| Crystal | Symmetry | Functional | Bulk modulus [GPa] |
|---|---|---|---|
| tetragonal Rb2Mg2H4ClF | I4/mmm | PBEsol | 40 |
| tetragonal Li4Mg2ZnCdAs4 | I-42m | PBEsol | 52 |
| K2ZnO2 | I4/mmm | LDA | 50 |
| trigonal Mg3P2 | P-3m1 | PBEsol | 64 |
| cubic ScNi4Cu | F-43m | HISS | 169 |
| BaSr3Pt2I2 | Pm | r2SCAN | 31 |
| K2BiF6 | P-3m1 | SevenNet-0 (machine-learned potential) | 20 |
| MgPtPdAl | F-43m | HSE06 | 148 |
| hexagonal WMoS2Se2 | P-6m2 | rVV10 | 55 |
| hexagonal Ca2Hg2SiGe | P-6m2 | PET-OMAD-S (machine-learned potential) | 51 |
| Mg3ZrAu4 | Im-3m | PBEsol | 108 |
| tetragonal Bi3O4I | P4/mmm | SevenNet-0 (machine-learned potential) | 49 |